Crystal, Space group, System, Theory, Remark, "d_min(B–O), q = +1 [Å]", "Δr(B) from the lattice site, q = +1 [Å]", "d_min(B–O), q = -1 [Å]", "Δr(B) from the lattice site, q = -1 [Å]", "d_min(B–O), q = -5 [Å]", "Δr(B) from the lattice site, q = -5 [Å]"
PbZrO3, Pbam, B on Zr's site, DD-RSH-CAM, this charge state isn't settled, 1.38, 1.19, 1.38, 1.12, 1.35, 1.37